First-principles data

farringtonite (Mg3(PO4)2), (011)-oriented surface by DFT-r2SCAN -> surface energy 0.76 J/m²
Zr6Mn7 (001) surface (C2/m, monoclinic) by DFT-r2SCAN -> surface energy 1.89 J/m²
orthorhombic SrSnO3 (100) surface (Pnma, orthorhombic) by DFT-r2SCAN -> surface energy 1.42 J/m²
MgGa(HPO4)(PO4)·2H2O (10-2) surface (P21, monoclinic) by r2SCAN+rVV10 -> surface energy 0.82 J/m²
NbBrCl4 (111) surface (P-1, triclinic) by r2SCAN+rVV10 -> surface energy 0.15 J/m²
AgCdInPo3 (112) surface (Cm, monoclinic) by DFT-r2SCAN -> surface energy 0.23 J/m²
tetragonal Mo5Si3 (211) surface by DFT-PBEsol -> surface energy 2.71 J/m²
ZnGa3ON3 (1-10) surface (P1, triclinic) by r2SCAN+rVV10 -> surface energy 1.64 J/m²
Ba3Bi2(PO4)4 (C2/c), (310) surface by DFT-r2SCAN -> surface energy 0.54 J/m²
K2SiAs2 (100) surface (Ibam, orthorhombic) by r2SCAN+rVV10 -> surface energy 0.37 J/m²
Ta6W (R-3), (10-10) surface by r2SCAN+rVV10 -> surface energy 3.22 J/m²
LiScSeS (P3m1), (10-11) surface by r2SCAN+rVV10 -> surface energy 0.67 J/m²
Sc2ZrAg (P4/mmm), (001) surface by DFT-r2SCAN -> surface energy 1.20 J/m²
Sc2ZrCo (001) surface (Cmcm, orthorhombic), NM calculation by DFT-r2SCAN -> surface energy 1.41 J/m²
Ta4GaB (221) surface (P4/nbm, tetragonal) by DFT-r2SCAN -> surface energy 3.04 J/m²
Cu8ScGa7O16 (010) surface (C2/m, monoclinic) by DFT-r2SCAN -> surface energy 1.02 J/m²
La2MgNi9 (01-18) surface (R3m, rhombohedral) by DFT-r2SCAN -> surface energy 1.60 J/m²
V2Ga5 (110) surface (P4/mbm, tetragonal) by DFT-r2SCAN -> surface energy 1.53 J/m²
Ti2WSi2 (221) surface (P4/mbm, tetragonal) by DFT-PBEsol -> surface energy 2.54 J/m²
CaCo2Si3 (100) surface (Cmcm, orthorhombic), NM calculation by DFT-r2SCAN -> surface energy 1.34 J/m²
Bi3SbTe6 (10-2) surface (P21/m, monoclinic) by DFT-r2SCAN -> surface energy 0.08 J/m²
Mn2Al2Ge (C2/m), (310) surface by DFT-r2SCAN -> surface energy 1.27 J/m²
OsSi15C16 (041) surface (Cm, monoclinic) by DFT-r2SCAN -> surface energy 2.45 J/m²
K3GaS3 (10-2) surface (P21/c, monoclinic) by DFT-r2SCAN -> surface energy 0.29 J/m²
Sr2La2O5 (010) surface (Cmce, orthorhombic) by r2SCAN+rVV10 -> surface energy 1.13 J/m²
BaW2O6 (Cmcm), (111) surface by DFT-r2SCAN -> surface energy 1.04 J/m²
TiTa3C4 (Cmmm), (201) surface by DFT-r2SCAN -> surface energy 1.78 J/m²
Y3Zr2Sb3 (0001) surface (P63/mcm, hexagonal) by r2SCAN+rVV10 -> surface energy 1.46 J/m²
BiTeSe4 (P2/m), (11-1) surface by r2SCAN+rVV10 -> surface energy 0.28 J/m²
rock-salt MnTe (Fm-3m), (111) surface by DFT-r2SCAN -> surface energy 0.32 J/m²
Ti4N (130) surface (Cmmm, orthorhombic) by DFT-r2SCAN -> surface energy 2.11 J/m²
Mg4Ti2C (0001) surface (P-3m1, trigonal) by DFT-r2SCAN -> surface energy 0.79 J/m²